DFT results

compound & symmetry & theory & result \\
\hline
rhombohedral AcIClF & R3m, #160 & r²SCAN+rVV10 & energy above hull (E_hull) 21 meV per atom; atomization energy per atom 5.01 eV per atom; density 5.78 g/cm³; SOC-corrected formation energy -3.129 eV per atom \\
monoclinic Sr2AgBiS4 & P2/m, #10 & r²SCAN+rVV10 & m*_h,b 0.39 m0; hole eff. mass (3° from [101]) 0.68 m0; hole eff. mass (4° from [10−1]) 12 m0 \\
Sc3AlO & Pm-3m & DFT-r2SCAN & plasma energy ħω_p 3.73 eV; root-mean-square Fermi velocity 3.72 ×10⁵ m/s; resistivity–mean free path product (ρλ) 13.3 ×10⁻¹⁶ Ω m² \\
monoclinic Rb2PaUSe4 & P2/m, #10 & r²SCAN+rVV10 & theoretical band gap including spin-orbit coupling 0.00 eV \\
monoclinic CsHICl & Pm, #6 & r²SCAN+rVV10 & V_zz at the Cl nucleus 21.2 ×10²¹ V/m²; (V_xx − V_yy)/V_zz at the Cl site 0.08; modulus of the chlorine nuclear quadrupole coupling e²Qq/h 41.9 MHz; highest pure quadrupole resonance frequency of chlorine 21.0 MHz \\
Y8Si3Te3S & R-3m & r²SCAN+rVV10 & Im ε_inter at ħω = 0.5 eV 38; Im ε_inter at ħω = 0.75 eV 13; Im ε_inter at ħω = 1 eV 8.5; Im ε_inter at ħω = 1.25 eV 10; Im ε_inter at ħω = 1.5 eV 11; Im ε_inter at ħω = 2 eV 12 \\
ScNi12 & I4/mmm & DFT-r2SCAN & N_3d(E_F) of Sc in states/(eV·Sc atom) 0.28; N_3d(E_F) of Ni in states/(eV·Ni atom) 1.39 \\
trigonal ordered Ba0.5Sr0.5V2N4 & P-31m, #162 & DFT-r2SCAN & average volume of barium atoms by Bader partitioning 23.4 Å3; average volume of strontium atoms by Bader partitioning 18.0 Å3; average volume of vanadium atoms by Bader partitioning 8.1 Å3; average volume of nitrogen atoms by Bader partitioning 16.6 Å3 \\